Calculated properties

| formula | space group | case | functional | remark | result |
|---|---|---|---|---|---|
| elementary step Pt(cyclo[C(CH$_2$)CHCHCHCH])(CH$_3$)$_3$(ads) → Pt(CH$_3$)$_3$(ads) + cyclo[C(CH$_2$)CHCHCHCH](ads) on the Pt(111) surface | - | - | optB88-vdW//rev-vdW-DF2 | this method puts whole depositions too far uphill; an adsorbate's ring lies on the surface, and has nearly left its metal | reaction energy (each species adsorbed separately) -1.21 eV |
| gaseous SFCl | - | name: chlorofluorosulfur | binary-encounter-Bethe (BEB) theory on G0W0 levels//ωB97X-D3(BJ) | not checked against measurements | electron energy at the peak of the ionization cross section 78 eV |
| 3C-SiC | F-43m | Mg on Si's site, net spin 3 μB at charge +1 and 2 μB at charge 0 | DD-r²SCAN | - | mass-weighted displacement ΔQ between the charge states (+1/0) 0.80 amu^½ Å; largest displacement of an atom between the charge states (+1/0) 0.06 Å |
| Pd substituting for one Ti atom at a depth of 1.3 Å in Al-terminated Al$_3$Ti(110) | - | - | rev-vdW-DF2 | this method missed its lab check on pure metals | substitution energy (Pd taken from solid Pd, Ti returned to solid Ti) 0.11 eV; segregation energy (from the like site 4.0 Å deep, negative if this site is favored) 0.20 eV |
| elementary step SiI$_3$OCH(CH$_2$N(CH$_3$)$_2$)(CH$_3$)* → I* + SiI$_2$OCH(CH$_2$N(CH$_3$)$_2$)(CH$_3$)* on Ni/Si-terminated NiSi(010), axis setting b < a < c | - | - | rev-vdW-DF2 | not checked against measurements; the surface itself rearranges | reaction energy (each species adsorbed separately) -1.71 eV |
| 4H-SiC(11$\bar{2}$0) with an overlayer of SiO$_2$ | - | Si atom (bonded to 3 O at 1.60 to 1.85 Å and 1 C at 1.88 Å; 2.5 Å from the defect's centre; 1.0 Å into the amorphous SiO2 from the interface) at an O vacancy (charge +2; 1.7 Å into the amorphous SiO2 from the interface) in a stack | HSE06 ΔSCF | atoms' shifts narrowly missed their lab check; one small model of the interface; a bond of the stack has broken; the frozen core made Si's shifts 12% too large in test molecules | core-level Si 2p binding-energy shift (relative to the same atom without the defect) 1.91 eV |
| inward diffusion of H at the Ru(10-10) surface | - | the most weakly bound atom of an adsorbed layer of 14.4 H atoms/nm² (10 per cell), with the others left on the surface, from its most stable site on the surface to that up to 2.15 Å deep | BEEF-vdW on rescaled rev-vdW-DF2 geometries | not checked against measurements; the saddle leads to a state with another adatom moved | overall barrier (without zero-point energy) 1.10 eV |
| amorphous In-Ga-Zn oxide (In:Ga:Zn = 5:1:6) | - | Zn atom (bonded to 4 O; 3.02 Å from the defect) at an O vacancy holding one H (charge -1; as H on metal; the missing O was bonded to 4 In; nearest metals In at 1.5 Å, In at 2.1 Å, In at 2.2 Å, In at 2.5 Å and Zn at 3.7 Å) | HSE06 on r²SCAN geometries | such values missed their lab check; a learned potential made the glass; it may ionize in a larger cell; metals trap two of the electrons, and in HSE06 such forms are almost never as stable as charge +1 | quadrupole coupling C_Q of ⁶⁷Zn 19.9 MHz |
| O3 adsorbed on bare amorphous Al2O3 | - | coverage 0.90 per nm², intact | r²SCAN+rVV10 | one small patch, and a learned potential made the glass | deformation energy of the surface 0.70 eV; deformation energy of the adsorbate 0.30 eV; interaction energy of the deformed adsorbate and surface -2.20 eV; nonlocal dispersion term of the adsorption energy -0.13 eV; zero-point energy change on adsorption 0.05 eV; highest harmonic wavenumber of the adsorbate 1142 cm-1 |
| HF-induced Si-Si cleavage of the SiGe model cluster Si(OH)$_3$-Si(SiH$_3$)(GeH$_3$)$_2$ in water | - | plus 3 explicit H2O, etchant conc. 1 M, proceeding associatively | ωB97M-V/SMD//B3LYP-D4 | this method missed its lab check; in ωB97M-V/SMD it lies below a neighboring minimum, so is no barrier from that side | Gibbs energy of the third transition state relative to the separated reactants (H transfer, 25 °C) 33.9 kJ/mol |
| amorphous Ga-Zn oxide (Ga:Zn = 1:1) | - | Ga atom (bonded to 4 O at 1.82 to 1.96 Å), defect-free, quenched sample 4 | HSE06 on r²SCAN geometries | such values missed their lab check; a learned potential made the glass | quadrupole coupling C_Q of ⁷¹Ga -30.3 MHz |
| ordinary Ge-O bond near the interface of HfO$_2$ with Ge(001) | - | 0.0 Å into the Ge from interface 1, the upper (001) face of Ge against HfO2, total charge 0, reaction: Ge-O + H2 → Ge-H + H-O | HSE06 | one path at one site in one model; the bonds that change differ from those named; an end point may not be fully relaxed; the path dips below its start; the path dips below its end; not checked against measurements | reaction energy (final less initial state) 0.02 eV |